formula; symmetry; case; method; remark; result
SrMg5In2; Immm; Al substituting for In, 1 in 6; MS2; -; density of states N(E) averaged over approximately E_F ± 0.4 eV 0.383 states/eV per atom
YZn₆Ga₂; P4/mmm, tetragonal; Ca_Y, substitution level 1/4; HSE06; -; density of states N(E) averaged over approximately E_F ± 0.4 eV 0.205 states/eV per atom
Ag₃Al₇; -; (110)-oriented slab, roughly 12 Å in thickness, a {551} face of the cubic parent, outermost aluminum substituted with tin; GGA-PBEsol; doubtful; density of states N(E) averaged over approximately E_F ± 0.2 eV 0.338 states/eV per atom
RuCoCuAl; F4̄3m, cubic; -; r²SCAN; -; net magnetic moment μ 0.52 μ_B/atom
TiMoSe₄; Cm, monoclinic; freestanding sheet, 1-layer; vdW-DF3-opt2; doubtful: it includes the strain energy of another functional's geometry; E_f -0.71 eV/atom
Ga₂Al; P4/mmm, tetragonal; -; r²SCAN; -; "unit-cell parameter a 2.890 Å; c 6.354 Å"
Zr₅Sb₃; P6₃/mcm, hexagonal; neutral Sbᵢ, 48-atom supercell; HSEsol; -; density of states N(E) averaged over approximately E_F ± 0.4 eV 0.610 states/eV per atom
CaPdNiP2; I-4m2; (100) surface, 4.0 Å film; MS-B86bl; doubtful: it includes the strain energy of another functional's geometry; surface energy γ 0.89 J m-2